DFT results

ordered Ga0.875Al0.125N (Cm); HSE06 hybrid DFT; computed direct band gap 3.482 eV
MgScS2I (I-4m2), (001) biaxial strain, ε = +1.5%; PBE0; computed direct band gap 3.869 eV